First-principles data

Task: estimate the DFT-PBEsol result for orthorhombic Mg4Cr4P4Br3Cl (space group Imm2).
Answer: mean bond length at the Cl site for 4-fold coordination 2.560 Å